{"compound": "BH₂* → BH* + H* on Co(0001)", "method": "harmonic transition-state theory on optB88-vdW//rev-vdW-DF2", "remark": "the same calculation in rev-vdW-DF2 missed its lab check on barriers", "log10 of the forward rate constant in s⁻¹ at 200 °C": 12.2, "log10 of the forward rate constant in s⁻¹ at 300 °C": 12.4, "log10 of the forward rate constant in s⁻¹ at 400 °C": 12.6, "log10 of the backward rate constant in site⁻¹ s⁻¹ at 300 °C and unit coverages": 11.7}
{"compound": "conversion of adsorbed MoO(NH)Cl to adsorbed MoO(HCl)N on Mo/N-terminated β-Mo₂N(001)", "method": "harmonic transition-state theory on r2SCAN+rVV10//rev-vdW-DF2", "remark": "the same calculation in rev-vdW-DF2 missed its lab check on barriers", "log10 of the forward rate constant in s⁻¹ at 200 °C": -13.3, "log10 of the forward rate constant in s⁻¹ at 300 °C": -8.5, "log10 of the forward rate constant in s⁻¹ at 400 °C": -5.1, "log10 kr (s⁻¹) for the reverse reaction at 300 °C": 9.1}
{"compound": "the reaction W(OH)Cl4* → WOCl4* + H* on Si-terminated tetragonal WSi2(112)", "method": "harmonic transition-state theory on r2SCAN+rVV10//rev-vdW-DF2", "remark": "the same calculation in rev-vdW-DF2 missed its lab check on barriers; the surface itself rearranges; only an estimate, as no saddle converged", "log10 of the forward rate constant in s⁻¹ at 200 °C": 4.1, "log10 of the forward rate constant in s⁻¹ at 300 °C": 5.6, "log10 of the forward rate constant in s⁻¹ at 400 °C": 6.7}
{"compound": "elementary step BH₂OC(CH₃)(CHC(CH₃)(O))* → BHOC(CH₃)(CHC(CH₃)(O))* + H* over the Ru(101̄5) slab", "method": "harmonic transition-state theory on rev-vdW-DF2", "remark": "this method missed its lab check on barriers", "log10 of the forward rate constant in s⁻¹ at 200 °C": 12.9, "log10 of the forward rate constant in s⁻¹ at 300 °C": 13.0, "log10 of the forward rate constant in s⁻¹ at 400 °C": 13.1, "log10 of the backward rate constant in site⁻¹ s⁻¹ at 300 °C and unit coverages": 9.0, "base-10 logarithm of the reactive sticking coefficient at 300 °C": 0.0}